Calculated properties

We ran PET-OMat-S (machine-learned potential) on ordered NiSi0.125Ge0.875 [R3] and found that its Voigt–Reuss–Hill shear modulus is 25.08 GPa, its modulus of elasticity (Hill average) is 70.74 GPa, its Γ-point frequency of the computational cell's topmost phonon branch is 347.2 1/cm, its ΔE_mix vs. P213 NiSi and P213 NiGe is 5.867 meV per atom, its Hill-averaged Poisson ratio is 0.410 and its longitudinal sound speed in the polycrystalline material is 4.521 km/s. We ran MACE-MPA-0+D3(BJ) (machine-learned potential) on YAgSe2 (yttrium silver selenide) [P-3m1] and found that its Voigt–Reuss–Hill shear modulus is 23.51 GPa, its modulus of elasticity (Hill average) is 63.17 GPa, its c11 is 104.3 GPa, its c12 is 51.46 GPa, its c13 is 43.75 GPa and its c33 is 118.8 GPa. We ran hybrid DFT (HSE06) on intermetallic RbLi2AcBi2 [C2/m] and found that its Voigt–Reuss–Hill shear modulus is 18.06 GPa, its modulus of elasticity (Hill average) is 42.84 GPa, its Hill-averaged Poisson ratio is 0.186, its longitudinal sound speed in the polycrystalline material is 2.764 km/s, its aggregate shear-wave velocity VS is 1.717 km/s and its ΘD (elastic) is 174.6 K. We ran PET-OMat-S (machine-learned potential) on MnRuIr4 [P2/m] and found that its Voigt–Reuss–Hill shear modulus is 170.1 GPa, its modulus of elasticity (Hill average) is 407.3 GPa, its Γ-point frequency of the computational cell's topmost phonon branch is 244.9 1/cm, its ΔE_mix vs. P2/m MnIr5 and P2/m MnRu5 is -10.53 meV per atom, its Hill-averaged Poisson ratio is 0.197 and its longitudinal sound speed in the polycrystalline material is 4.975 km/s. We ran MACE-MPA-0 (machine-learned potential) on RuRhCoAl3 [P3m1] and found that its Voigt–Reuss–Hill shear modulus is 117.0 GPa, its modulus of elasticity (Hill average) is 293.3 GPa, its c11 is 359.8 GPa, its c12 is 119.5 GPa, its c13 is 112.4 GPa and its c33 is 372.4 GPa. We ran PET-OMat-S (machine-learned potential) on In6Ga2NAs7 [P1] and found that its Voigt–Reuss–Hill shear modulus is 24.40 GPa, its modulus of elasticity (Hill average) is 63.16 GPa, its Γ-point frequency of the computational cell's topmost phonon branch is 433.0 1/cm, its ΔE_mix vs. R3 Ga8NAs7 and R3 In8NAs7 is 23.72 meV per atom, its Hill-averaged Poisson ratio is 0.294 and its calculated Vickers hardness (empirical relation) is 3.684 GPa. When Cu2ZnSiO4 [C2/m] is calculated with DFT (PBEsol), the Voigt–Reuss–Hill shear modulus is 61.79 GPa, the modulus of elasticity (Hill average) is 164.4 GPa, the Hill-averaged Poisson ratio is 0.331, the longitudinal sound speed in the polycrystalline material is 6.533 km/s and the aggregate shear-wave velocity VS is 3.287 km/s. When InGa5P2As4 [Pm] is calculated with PET-OMat-S (machine-learned potential), the Voigt–Reuss–Hill shear modulus is 37.30 GPa, the modulus of elasticity (Hill average) is 92.89 GPa, the Γ-point frequency of the computational cell's topmost phonon branch is 334.3 1/cm, the ΔE_mix vs. Pm In3PAs2 and Pm Ga3PAs2 is 12.71 meV per atom, the Hill-averaged Poisson ratio is 0.245 and the calculated Vickers hardness (empirical relation) is 5.632 GPa. We ran MACE-MPA-0 (machine-learned potential) on Pd4AgO8 (palladium silver oxide) [C2/m] and found that its Voigt–Reuss–Hill shear modulus is 24.00 GPa, its modulus of elasticity (Hill average) is 63.89 GPa, its Hill-averaged Poisson ratio is 0.331, its longitudinal sound speed in the polycrystalline material is 4.009 km/s, its aggregate shear-wave velocity VS is 2.014 km/s and its ΘD (elastic) is 277.1 K. When MnFe11Ir4 [Pm-3m] is calculated with MACE-MPA-0 (machine-learned potential), the Voigt–Reuss–Hill shear modulus is 67.74 GPa, the modulus of elasticity (Hill average) is 179.5 GPa, the Γ-point frequency of the computational cell's topmost phonon branch is 261.0 1/cm, the ΔE_mix vs. Fm-3m Fe3Ir and Fm-3m Mn3Ir is 20.78 meV per atom and the Hill-averaged Poisson ratio is 0.325. We ran PET-OMat-S (machine-learned potential) on AgHg2GaS4 [I-42m] and found that its Voigt–Reuss–Hill shear modulus is 17.83 GPa, its modulus of elasticity (Hill average) is 48.15 GPa, its c11 is 68.23 GPa, its c12 is 47.21 GPa, its c13 is 46.77 GPa and its c33 is 65.81 GPa. When YSc2Hf3C6 [C2/m] is calculated with PET-OMAD-S (machine-learned potential), the Voigt–Reuss–Hill shear modulus is 115.1 GPa, the modulus of elasticity (Hill average) is 286.6 GPa, the Γ-point frequency of the computational cell's topmost phonon branch is 616.8 1/cm, the Hill-averaged Poisson ratio is 0.244, the longitudinal sound speed in the polycrystalline material is 6.343 km/s and the aggregate shear-wave velocity VS is 3.689 km/s. We ran PET-MAD-S 1.6+D3(BJ) (machine-learned potential) on Cu2Al2TeSeS2 [P1] and found that its Voigt–Reuss–Hill shear modulus is 30.16 GPa, its modulus of elasticity (Hill average) is 79.40 GPa, its Γ-point frequency of the computational cell's topmost phonon branch is 428.0 1/cm, its ΔE_mix vs. P-4 CuAlSeS and P-4 CuAlTeS is 5.409 meV per atom, its Hill-averaged Poisson ratio is 0.316 and its longitudinal sound speed in the polycrystalline material is 4.992 km/s. When SrW2O6 [C2/m] is calculated with PET-MAD-S 1.6 (machine-learned potential), the Voigt–Reuss–Hill shear modulus is 49.35 GPa, the modulus of elasticity (Hill average) is 129.1 GPa, the Hill-averaged Poisson ratio is 0.308, the longitudinal sound speed in the polycrystalline material is 4.942 km/s, the aggregate shear-wave velocity VS is 2.604 km/s and the ΘD (elastic) is 359.9 K. We ran MACE-MPA-0+D3(BJ) (machine-learned potential) on K2PtIBr3 [Amm2] and found that its Voigt–Reuss–Hill shear modulus is 7.25 GPa, its modulus of elasticity (Hill average) is 18.43 GPa, its Γ-point frequency of the computational cell's topmost phonon branch is 226.9 1/cm, its ΔE_mix vs. P4/mmm K2PtBr4 and P4/mmm K2PtI4 is -3.384 meV per atom, its Hill-averaged Poisson ratio is 0.272 and its longitudinal sound speed in the polycrystalline material is 2.326 km/s. When intermetallic Fe4Co3 [I4/mmm] is calculated with EAM (force field), the Voigt–Reuss–Hill shear modulus is 70.27 GPa, the modulus of elasticity (Hill average) is 187.1 GPa, the c11 is 221.9 GPa, the c12 is 166.2 GPa, the c13 is 166.3 GPa and the c33 is 223.4 GPa. We ran MACE-MPA-0+D3(BJ) (machine-learned potential) on In4AlAs5 [I-4] and found that its Voigt–Reuss–Hill shear modulus is 22.92 GPa, its modulus of elasticity (Hill average) is 61.24 GPa, its c11 is 86.29 GPa, its c12 is 45.92 GPa, its c13 is 54.16 GPa and its c33 is 78.92 GPa. When Sn2BiSbSe5 [Cm] is calculated with DFT (PBEsol), the Voigt–Reuss–Hill shear modulus is 21.88 GPa, the modulus of elasticity (Hill average) is 55.58 GPa, the Hill-averaged Poisson ratio is 0.270, the longitudinal sound speed in the polycrystalline material is 3.305 km/s, the aggregate shear-wave velocity VS is 1.856 km/s and the ΘD (elastic) is 202.6 K. When intermetallic YLuNi2In4 [Amm2] is calculated with MACE-MPA-0 (machine-learned potential), the Voigt–Reuss–Hill shear modulus is 32.12 GPa, the modulus of elasticity (Hill average) is 84.29 GPa, the Γ-point frequency of the computational cell's topmost phonon branch is 179.0 1/cm, the ΔE_mix vs. Cmcm YNiIn2 and Cmcm LuNiIn2 is 2.438 meV per atom, the Hill-averaged Poisson ratio is 0.312 and the longitudinal sound speed in the polycrystalline material is 3.720 km/s. We ran SevenNet-l3i5 (machine-learned potential) on Y2Ni3B6 (yttrium nickel boride) [Cmmm] and found that its Voigt–Reuss–Hill shear modulus is 104.0 GPa, its modulus of elasticity (Hill average) is 259.9 GPa, its Hill-averaged Poisson ratio is 0.250, its longitudinal sound speed in the polycrystalline material is 7.234 km/s, its aggregate shear-wave velocity VS is 4.176 km/s and its ΘD (elastic) is 628.3 K. We ran MACE-MPA-0 (machine-learned potential) on MnNi3Se6 [R-3] and found that its Voigt–Reuss–Hill shear modulus is 28.73 GPa, its modulus of elasticity (Hill average) is 73.26 GPa, its c11 is 118.1 GPa, its c12 is 49.79 GPa, its c13 is 31.04 GPa and its c33 is 61.97 GPa. We ran PET-OMat-S (machine-learned potential) on intermetallic Ta3VW2 [P4/mmm] and found that its Voigt–Reuss–Hill shear modulus is 49.73 GPa, its modulus of elasticity (Hill average) is 138.4 GPa, its c11 is 298.0 GPa, its c12 is 167.4 GPa, its c13 is 170.8 GPa and its c33 is 298.7 GPa. When Ga2BAs2Sb [Imm2] is calculated with DFT (PBEsol), the Voigt–Reuss–Hill shear modulus is 52.88 GPa, the modulus of elasticity (Hill average) is 129.5 GPa, the Hill-averaged Poisson ratio is 0.225, the longitudinal sound speed in the polycrystalline material is 5.162 km/s, the aggregate shear-wave velocity VS is 3.076 km/s and the ΘD (elastic) is 368.1 K. We ran PET-MAD-S 1.6 (machine-learned potential) on Zr6GaSb2 [P-62m] and found that its Voigt–Reuss–Hill shear modulus is 47.31 GPa, its modulus of elasticity (Hill average) is 123.3 GPa, its c11 is 169.2 GPa, its c12 is 75.20 GPa, its c13 is 79.76 GPa and its c33 is 136.0 GPa. We ran MACE-MPA-0 (machine-learned potential) on intermetallic Ca6ZnGa [I4/mmm] and found that its Voigt–Reuss–Hill shear modulus is 15.25 GPa, its modulus of elasticity (Hill average) is 37.00 GPa, its c11 is 39.84 GPa, its c12 is 14.54 GPa, its c13 is 14.24 GPa and its c33 is 29.85 GPa. When SrCdH4F8 [F222] is calculated with SevenNet-l3i5 (machine-learned potential), the Voigt–Reuss–Hill shear modulus is 16.72 GPa, the modulus of elasticity (Hill average) is 45.49 GPa, the Γ-point frequency of the computational cell's topmost phonon branch is 1662 1/cm, the ΔE_mix vs. Fddd SrH2F4 and Fddd CdH2F4 is -0.201 meV per atom, the Hill-averaged Poisson ratio is 0.360 and the longitudinal sound speed in the polycrystalline material is 4.647 km/s. We ran DFT (r2SCAN) on intermetallic CaCuBi [Pnma] (remark: doubtful: it relaxed to a cell whose proportions differ from the given one's by over 8%) and found that its Voigt–Reuss–Hill shear modulus is 30.80 GPa, its modulus of elasticity (Hill average) is 76.72 GPa, its Hill-averaged Poisson ratio is 0.245, its longitudinal sound speed in the polycrystalline material is 3.619 km/s, its aggregate shear-wave velocity VS is 2.102 km/s and its ΘD (elastic) is 238.1 K. We ran PET-OMat-S (machine-learned potential) on MgSc2B6 (magnesium scandium boride) [P6/mmm] and found that its Voigt–Reuss–Hill shear modulus is 173.0 GPa, its modulus of elasticity (Hill average) is 388.7 GPa, its c11 is 465.6 GPa, its c12 is 49.57 GPa, its c13 is 44.71 GPa and its c33 is 352.7 GPa. When intermetallic Nb2VCr [C2] is calculated with PET-OMat-S (machine-learned potential) (remark: doubtful), the Voigt–Reuss–Hill shear modulus is 19.27 GPa, the modulus of elasticity (Hill average) is 55.84 GPa, the ΔE_mix vs. Immm V3Cr and Immm Nb3Cr is 28.91 meV per atom, the Hill-averaged Poisson ratio is 0.449, the longitudinal sound speed in the polycrystalline material is 5.171 km/s and the aggregate shear-wave velocity VS is 1.577 km/s. We ran Stillinger-Weber (force field) on Cd2ZnHg5S6Se2 [P1] and found that its Voigt–Reuss–Hill shear modulus is 27.01 GPa, its modulus of elasticity (Hill average) is 71.08 GPa, its Γ-point frequency of the computational cell's topmost phonon branch is 400.4 1/cm, its ΔE_mix vs. Cm CdZn3S3Se and Cm CdHg3S3Se is 6.935 meV per atom, its Hill-averaged Poisson ratio is 0.316 and its longitudinal sound speed in the polycrystalline material is 3.837 km/s. We ran MACE-MPA-0 (machine-learned potential) on Y3Ag8 [C2/m] and found that its Voigt–Reuss–Hill shear modulus is 20.38 GPa, its modulus of elasticity (Hill average) is 55.47 GPa, its Hill-averaged Poisson ratio is 0.360, its longitudinal sound speed in the polycrystalline material is 3.387 km/s, its aggregate shear-wave velocity VS is 1.582 km/s and its ΘD (elastic) is 192.4 K. We ran EAM (force field) on PtAu8 [I4/mmm] and found that its Voigt–Reuss–Hill shear modulus is 27.75 GPa, its modulus of elasticity (Hill average) is 78.86 GPa, its c11 is 208.0 GPa, its c12 is 128.9 GPa, its c13 is 158.4 GPa and its c33 is 191.5 GPa.